Bi6Te5Se (P3m1), -1% biaxial strain in the (0001) plane by PET-OMAD-S+D3(BJ) (machine-learned potential) → energy relative to the unstrained cell 0.816 meV/atom, mean in-plane stress, positive in tension -0.427 GPa
MoW3O12 (Pmm2), under uniaxial strain of -2.4% in the [010] direction by PBE → energy relative to the unstrained cell 5.641 meV/atom, uniaxial stress, positive in tension -5.087 GPa